Formula & Space group & Functional & Electron band mass [m_0] \\
\hline
SrSn4Te6 & P1 & r2SCAN+rVV10 & 0.36 \\